First-principles data

[PET-OMat-S (machine-learned potential)] Pb4SnSe5 (I4/mmm), +3% biaxial strain in the (001) plane, other dimensions held: total energy per atom referenced to zero strain = 18.06 meV/atom, average in-plane stress (tensile positive) = 3.068 GPa
[PET-OMat-S (machine-learned potential)] orthorhombic FeCoNi (Imm2, No. 44), uniaxial [010] strain of -0.5%: total energy per atom referenced to zero strain = 0.086 meV/atom, applied uniaxial stress (σ > 0 for tension) = -0.510 GPa
[rigid-ion Morse (force field)] BaSrZr2O6 (Amm2), +0.5% biaxial strain in the (001) plane (remark: doubtful): total energy per atom referenced to zero strain = 0.759 meV/atom, average in-plane stress (tensile positive) = 1.655 GPa
[PET-OMat-S (machine-learned potential)] MgZn3O4 (Pmm2), -3% biaxial strain in the (001) plane, other dimensions held: total energy per atom referenced to zero strain = 19.51 meV/atom, average in-plane stress (tensile positive) = -8.986 GPa
[PET-OMAD-S+D3(BJ) (machine-learned potential)] cubic Ba2ZrTiO6 (Fm-3m, No. 225), (001) in-plane biaxial strain of +3%: total energy per atom referenced to zero strain = 24.18 meV/atom, average in-plane stress (tensile positive) = 9.209 GPa
[rigid-ion Morse (force field)] orthorhombic MgZn2O3 (Cmc21, No. 36), +3% equibiaxial strain in (001), other strain components zero: total energy per atom referenced to zero strain = 20.07 meV/atom, average in-plane stress (tensile positive) = 8.427 GPa
[LDA] orthorhombic Al3As2Sb (Imm2, No. 44), uniaxial [100] strain of +2.4%, laterally clamped: total energy per atom referenced to zero strain = 5.290 meV/atom, applied uniaxial stress (σ > 0 for tension) = 2.859 GPa
[PET-MAD-S 1.6 (machine-learned potential)] monoclinic Pb2Sn8Se5Te5 (Cm, No. 8), (001) in-plane biaxial strain of -0.8%: total energy per atom referenced to zero strain = 0.694 meV/atom, average in-plane stress (tensile positive) = -0.464 GPa